Computed values

With rev-vdW-DF2//r2SCAN+rVV10, we obtain for the etch reaction NiO(s) + 2 CH3COOH(g) → Ni(CH3COO)2(g) + H2O(g) of bulk NiO (Fm-3m) (remark: only r2SCAN+rVV10 has a lab check's verdict; a structure isn't fully relaxed; another spin state is close in energy) an overall reaction energy per removed atom of 0.45 eV.